Simulation summary

NdIrGeSi (Cmcm) by DFT-r2SCAN -> ΔEf -1.00 eV atom⁻¹
GaFe₄Mn (#2) by DFT-r2SCAN -> ΔEf -0.05 eV atom⁻¹
ZnBaB₂O₅ (#5) by DFT-r2SCAN -> ΔEf -2.61 eV atom⁻¹
Co₈TaZr₃ (#160) by DFT-r2SCAN -> ΔEf -0.16 eV atom⁻¹
Ga₃Te (#166) by r2SCAN+rVV10 -> ΔEf -0.01 eV atom⁻¹
orthorhombic zinc germanium dinitride by r2SCAN+rVV10 -> ΔEf -0.40 eV atom⁻¹
Li3CaGa2 (Cmcm) by DFT-r2SCAN -> ΔEf -0.33 eV atom⁻¹
Nb₂TiO₆ (#31) by HSEsol -> ΔEf -2.90 eV atom⁻¹
GaCu₃ (#194) by DFT-r2SCAN -> ΔEf -0.11 eV atom⁻¹
Sr₁₀P₆O₂₄S (#147) by DFT-r2SCAN -> ΔEf -3.13 eV atom⁻¹
chalcopyrite SnMgAs₂ (#122) by r2SCAN+rVV10 -> ΔEf -0.40 eV atom⁻¹
HfSe₂S (#2) by rev-vdW-DF2 -> ΔEf -1.14 eV atom⁻¹